Within HSE06, a defect pair of Si replacing B and C replacing B in hexagonal BN (at the measured lattice, charge +1, spin 1/2, about C1 symmetry, nucleus: B with 3 N at 1.41 to 1.51 Å, 2.62 Å from the atom with the most spin) (remark: in a test radical the isotropic part was over 25% off the all-electron value) is found to have an isotropic ¹¹B hyperfine coupling constant of -2.35 MHz and a dipolar hyperfine coupling T of ¹¹B (A∥ = a_iso + 2T) of -0.61 MHz.